zinc-blende InP [F-43m], interstitial Au, charge +1, no free-carrier scattering, 1e20 defects/cm³ by r2SCAN + T-matrix and Boltzmann transport (remark: this method missed its lab check on dopants that give free carriers; the defect's scattering is probably a little low) → mean phonon-defect scattering rate from the force-constant change alone (0.5 THz) 0.060 ns⁻¹, mean phonon-defect scattering rate from the force-constant change alone (1 THz) 2.5 ns⁻¹, mean phonon-defect scattering rate from the force-constant change alone (1.5 THz) 75 ns⁻¹, mean phonon-defect scattering rate from the force-constant change alone (2 THz) 68 ns⁻¹, mean phonon-defect scattering rate from the force-constant change alone (3 THz) 87 ns⁻¹
indium gallium zinc oxide (ZnInGaO4) [No. 160], Pt substitutional on Zn (PtZn), ordered approximant, q = +2 defect with 2 unpaired e⁻, 1E20 defects/cc, free-carrier scattering not included by PBEsol (partly with r2SCAN force constants) + T-matrix and Boltzmann transport (remark: the same calculation in r2SCAN missed its lab check on dopants that give free carriers; the defect's scattering is probably a little low; leaves out scattering by the defect's spin or reorientation; the real, disordered material conducts heat much less well) → mean phonon-defect scattering rate from the force-constant change alone (0.5 THz) 0.17 ns⁻¹, mean phonon-defect scattering rate from the force-constant change alone (1 THz) 4.4 ns⁻¹, mean phonon-defect scattering rate from the force-constant change alone (1.5 THz) 100 ns⁻¹
corundum-type gallia, As substitutional on O (AsO), charge state +5, off-site As (interstitial–vacancy-like), free-carrier scattering neglected, defect concentration 1×10²⁰ cm⁻³ by r2SCAN + T-matrix and Boltzmann transport (remark: this method missed its lab check on dopants that give free carriers; the defect's scattering is probably a little low; rough, as a distortion around the defect is nearly unstable) → mean phonon-defect scattering rate from the force-constant change alone (1.5 THz) 76 ns⁻¹, mean phonon-defect scattering rate from the force-constant change alone (2 THz) 230 ns⁻¹, mean phonon-defect scattering rate from the force-constant change alone (3 THz) 350 ns⁻¹, mean phonon-defect scattering rate from the force-constant change alone (4 THz) 250 ns⁻¹, mean phonon-defect scattering rate from the force-constant change alone (6 THz) 260 ns⁻¹, mean phonon-defect scattering rate from the force-constant change alone (8 THz) 270 ns⁻¹
beta-silicon nitride [No. 176], vanadium substitutional on Si, 1E20 defects/cc, defect charge +1, free-carrier scattering off by r2SCAN + T-matrix and Boltzmann transport (remark: this method missed its lab check on dopants that give free carriers; the defect's scattering is probably a little low; this method makes the pure crystal's conductivity far too high) → mean phonon-defect scattering rate from the force-constant change alone (2 THz) 0.29 ns⁻¹, mean phonon-defect scattering rate from the force-constant change alone (3 THz) 2.9 ns⁻¹, mean phonon-defect scattering rate from the force-constant change alone (4 THz) 4.3 ns⁻¹, mean phonon-defect scattering rate from the force-constant change alone (6 THz) 30 ns⁻¹, mean phonon-defect scattering rate from the force-constant change alone (8 THz) 56 ns⁻¹, mean phonon-defect scattering rate from the force-constant change alone (12 THz) 52 ns⁻¹
C [Fd-3m], Be on C's site, charge +1, 3 unpaired electrons, no free-carrier scattering, 1e20 defects/cm³ by PBEsol (partly with r2SCAN force constants) + T-matrix and Boltzmann transport (remark: the same calculation in r2SCAN missed its lab check on dopants that give free carriers; leaves out scattering by the defect's spin or reorientation; from a small supercell, whose images affect the defect strongly) → mean phonon-defect scattering rate from the force-constant change alone (4 THz) 0.30 ns⁻¹, mean phonon-defect scattering rate from the force-constant change alone (6 THz) 1.5 ns⁻¹, mean phonon-defect scattering rate from the force-constant change alone (8 THz) 5.1 ns⁻¹, mean phonon-defect scattering rate from the force-constant change alone (12 THz) 52 ns⁻¹, mean phonon-defect scattering rate from the force-constant change alone (16 THz) 150 ns⁻¹, mean phonon-defect scattering rate from the force-constant change alone (24 THz) 110 ns⁻¹
zinc-blende BP [F-43m], interstitial Ti, charge +1, 3 unpaired electrons, no free-carrier scattering, 1e20 defects/cm³ by r2SCAN + T-matrix and Boltzmann transport (remark: this method missed its lab check on dopants that give free carriers; leaves out scattering by the defect's spin or reorientation) → mean phonon-defect scattering rate from the force-constant change alone (1.5 THz) 0.043 ns⁻¹, mean phonon-defect scattering rate from the force-constant change alone (2 THz) 0.14 ns⁻¹, mean phonon-defect scattering rate from the force-constant change alone (3 THz) 0.75 ns⁻¹, mean phonon-defect scattering rate from the force-constant change alone (4 THz) 2.6 ns⁻¹, mean phonon-defect scattering rate from the force-constant change alone (6 THz) 22 ns⁻¹, mean phonon-defect scattering rate from the force-constant change alone (8 THz) 150 ns⁻¹
diamond-cubic Ge [Fd-3m], Ni on Ge's site, neutral, 1e20 defects/cm³ by PBEsol (partly with r2SCAN force constants) + T-matrix and Boltzmann transport (remark: the same calculation in r2SCAN missed its lab check; rough, as its electronic state depends on the k-points; the host's gap nearly or wholly closes in this functional; rough, as an atom is too loosely held to be harmonic; the force constants are rough) → mean phonon-defect scattering rate from the force-constant change alone (0.5 THz) 20 ns⁻¹, mean phonon-defect scattering rate from the force-constant change alone (1 THz) 55 ns⁻¹, mean phonon-defect scattering rate from the force-constant change alone (1.5 THz) 26 ns⁻¹, mean phonon-defect scattering rate from the force-constant change alone (2 THz) 63 ns⁻¹, mean phonon-defect scattering rate from the force-constant change alone (3 THz) 76 ns⁻¹, mean phonon-defect scattering rate from the force-constant change alone (4 THz) 14 ns⁻¹
α-aluminium oxide [No. 167], Fe interstitial (Fe_i), 1 × 10^20 defects per cm^3, each with charge +1 and 3 unpaired electrons, no phonon scattering by free carriers by PBEsol (partly with r2SCAN force constants) + T-matrix and Boltzmann transport (remark: the same calculation in r2SCAN missed its lab check on dopants that give free carriers; the defect's scattering is probably a little low; leaves out scattering by the defect's spin or reorientation; sensitive to a small gap between the defect's levels) → mean phonon-defect scattering rate from the force-constant change alone (2 THz) 2.6 ns⁻¹, mean phonon-defect scattering rate from the force-constant change alone (3 THz) 17 ns⁻¹, mean phonon-defect scattering rate from the force-constant change alone (4 THz) 64 ns⁻¹, mean phonon-defect scattering rate from the force-constant change alone (6 THz) 170 ns⁻¹, mean phonon-defect scattering rate from the force-constant change alone (8 THz) 160 ns⁻¹, mean phonon-defect scattering rate from the force-constant change alone (12 THz) 160 ns⁻¹
wurtzite gallium(III) nitride, B interstitial (B_i), 1E20 defects/cc, defect charge +1, free-carrier scattering off by r2SCAN + T-matrix and Boltzmann transport (remark: this method missed its lab check on dopants that give free carriers; the defect's scattering is probably a little low) → mean phonon-defect scattering rate from the force-constant change alone (1 THz) 0.097 ns⁻¹, mean phonon-defect scattering rate from the force-constant change alone (1.5 THz) 0.55 ns⁻¹, mean phonon-defect scattering rate from the force-constant change alone (2 THz) 2.1 ns⁻¹, mean phonon-defect scattering rate from the force-constant change alone (3 THz) 25 ns⁻¹, mean phonon-defect scattering rate from the force-constant change alone (4 THz) 110 ns⁻¹, mean phonon-defect scattering rate from the force-constant change alone (6 THz) 48 ns⁻¹
4H-silicon carbide [No. 186], As interstitial (As_i), 4H phase, 1 × 10^20 cm^-3 of defects with charge +5, ignoring phonon scattering by free carriers by PBEsol (partly with r2SCAN force constants) + T-matrix and Boltzmann transport (remark: the same calculation in r2SCAN missed its lab check on dopants that give free carriers; the defect's scattering is probably a little low; from a small supercell, whose images affect the defect strongly) → mean phonon-defect scattering rate from the force-constant change alone (2 THz) 0.15 ns⁻¹, mean phonon-defect scattering rate from the force-constant change alone (3 THz) 0.99 ns⁻¹, mean phonon-defect scattering rate from the force-constant change alone (4 THz) 4.2 ns⁻¹, mean phonon-defect scattering rate from the force-constant change alone (6 THz) 37 ns⁻¹, mean phonon-defect scattering rate from the force-constant change alone (8 THz) 200 ns⁻¹, mean phonon-defect scattering rate from the force-constant change alone (12 THz) 270 ns⁻¹